Crystal & Space group & Method & Volumetric mass density [g/cm³] & E_hull (compound itself excluded from the hull) [meV atom⁻¹] & Cohesive energy of the solid [eV per atom] & DOS at the Fermi level [per eV per atom] \\
\hline
CrFeCo₄Al₂ & R3̄m, #166 & r²SCAN & 7.27 & 41 & 4.57 & 0.39 \\